Computed values

compound; space group; system; functional; remark; vacuum work function [eV]
AuCu3-type YTl3; Pm-3m; (111) surface, film thickness 8.1 Å; DFT-PBEsol; -; 3.85
orthorhombic SrAuIn; Pnma; (010) surface, film thickness 9.5 Å; DFT (LDA); -; 3.03
Mg3RuRh2Sn3; P-62m; (10-10) surface, 13.0 Å film; DFT-PBEsol; -; 4.27
tetragonal HfTiCu3; P4/nmm; (100) surface, film thickness 9.5 Å; r2SCAN+SOC; -; 3.87
orthorhombic RuCoAl; Cmcm; (001) surface, film thickness 4.2 Å; DFT (LDA); doubtful; 4.91
hexagonal Ti4AlSnC2; P-6m2; (11-20) surface, film thickness 4.6 Å; DFT (r2SCAN); -; 3.62
tetragonal TaNbW2; P4/mmm; (110) surface, film thickness 4.5 Å; vdW-DF3-opt1; -; 4.74
tetragonal Zr8Au; I4/mmm; (100) surface, film thickness 19.1 Å; DFT-PBEsol; -; 3.45
Sr2SnSb2; P4/mbm; (100) surface, 8.2 Å film; HSEsol+SOC; -; 2.69
CaCu2Al; -; (11-20) slab, thickness ≈ 10 Å, Sn substituted for the outermost Al; DFT-PBEsol; -; 4.04
Fe2AlSi; P4/mmm; (110) surface, 7.9 Å film; DFT (LDA); -; 4.94
tetragonal Y2Au2Pb; P4_2/mnm; (100) surface, film thickness 11.9 Å; DFT (r2SCAN); -; 3.53
Fe4CoSi; -; (101) slab, approximately 11 Å thick, indexed in the ordered unit cell, with Mn on the outermost Fe sites; DFT (r2SCAN); -; 3.82
monoclinic TiMo3; P2_1/m; (010) surface, film thickness 8.8 Å; DFT-PBEsol; -; 4.56
monoclinic Ge3Se4; C2/m; (110) surface, film thickness 14.3 Å; DFT (LDA); -; 5.07
trigonal CrTi2MoN4; P3m1; (11-20) surface, film thickness 4.2 Å; DFT-PBEsol; -; 3.71
tetragonal NbPd7; I4/mmm; (100) surface, film thickness 7.8 Å; DFT (r2SCAN); -; 4.81
tetragonal NbRu2Al; P4/mmm; (110) surface, film thickness 4.4 Å; DFT-PBEsol; -; 4.66
orthorhombic Ti2VSi3; Amm2; (010) surface, film thickness 3.7 Å; DFT (r2SCAN); -; 4.66
tetragonal BaSr4Ca; P4/mmm; (101) surface, film thickness 13.3 Å; rev-vdW-DF2; -; 2.51
cubic CaZn; Pm-3m; (110) surface, film thickness 10.2 Å; rev-vdW-DF2; -; 3.21
Ca6AuSb2; -; (10-10) slab, approximately 14 Å thick, indexed in the unit cell of the ordered structure; DFT (r2SCAN); -; 2.70
trigonal Ir2Cu3Al3; P3m1; (11-20) surface, film thickness 10.4 Å; DFT (r2SCAN); -; 4.72
ZrTa2; P63/mmc; (10-10) surface, 4.8 Å film; DFT (r2SCAN); -; 3.82
tetragonal Co4ZnGa3; P4/mmm; (110) surface, film thickness 4.0 Å; DFT (r2SCAN); doubtful; 4.54
BaGa5; -; (10-10) slab, thickness ≈ 8 Å, Al substituted for the outermost Ga; DFT (r2SCAN); -; 4.07
Ag4Al7; C2/m; (100) surface, 9.1 Å film; DFT-PBEsol; -; 3.97
tetragonal In2BSb3; I-4m2; (100) surface, film thickness 6.4 Å; HSEsol; doubtful; 4.69
hexagonal LaRuZn; P-62m; (10-10) surface, film thickness 12.0 Å; DFT (r2SCAN); -; 2.80
Mn3Ga2Al; Cmmm; (100) surface, 7.6 Å film; DFT-PBEsol; -; 4.54
VW2Ge3Si3; I4mm; (110) surface, 9.1 Å film; DFT (r2SCAN); -; 4.27
tetragonal MgSc5Ir4; P4/mmm; (110) surface, film thickness 4.4 Å; DFT (r2SCAN); -; 3.62